First-principles data

r2SCAN run on monoclinic Sc₂Ge₂O₇ (space group C2/c), cell parameters taken from Al₂Ge₂O₇ finished: me* = 0.57 m_e
TASK run on tetragonal In₂GaAlSe₄ (space group I4̄) finished: me* = 0.74 m_e
r2SCAN+D3(BJ) run on BeCu2SiS4 (space group Aem2) finished: me* = 0.45 m_e
r2SCAN+D3(BJ) run on orthorhombic CI₃F (space group Pnma), cell parameters taken from CBr₃F finished: me* = 0.85 m_e
GAM run on rhombohedral CH₆BF₄N₃ (space group R3m), 2 GPa finished: me* = 2.23 m_e
PBEsol run on orthorhombic InS (space group Pnnm), under +4.5% shear between [010] and [001] finished: me* = 0.24 m_e [lab value: unstrained InS (orthorhombic, Pnnm): electron mass 0.4 m_e]
r2SCAN+rVV10 run on monoclinic Sr₂InBiO₂Te₃ (space group Cm) finished: me* = 0.43 m_e
PBEsol run on hexagonal beta-CuCNS, uniaxial strain ∥ [112̄0]: -4.5% finished: me* = 0.76 m_e
PBEsol run on triclinic ScInTeS₅ (space group P1), cell parameters taken from InGaTeS₅ finished: me* = 0.98 m_e
PBEsol run on Sn₂SeTe, two-dimensional (2D) nanosheet (remark: doubtful) finished: me* = 0.09 m_e
LDA run on monoclinic C₁₀Br₈ (space group P2₁/c) finished: me* = 1.39 m_e
PBEsol run on monoclinic Pb₂BiTaO₆ (space group C2/m), under biaxial strain of -1% in the (100) plane finished: me* = 0.44 m_e